Calculated properties

According to PBEsol, Ag2Co2TiSe6 (silver cobalt titanium selenide) (space group P-31m) has a heat of formation of -0.4 eV atom⁻¹.
According to r2SCAN, Zn7InN2 (zinc indium nitride) (space group P4/mmm) (remark: doubtful: it includes the strain energy of another functional's geometry) has a heat of formation of 0.2 eV atom⁻¹.
At the MACE-MPA-0 (machine-learned potential) level, Bi2Te3 (bismuth telluride) (space group R-3c) shows a heat of formation of -0.2 eV atom⁻¹. Experimentally, Bi2Te3 (R-3m) has a formation enthalpy of -77.4 kJ/mol (298 K).
According to vdW-DF-cx, Mg3N2 (magnesium nitride) (space group R-3c) has a heat of formation of -1.0 eV atom⁻¹. As measured, Mg3N2 (Ia-3) has a formation enthalpy of -461.2 kJ/mol (298 K).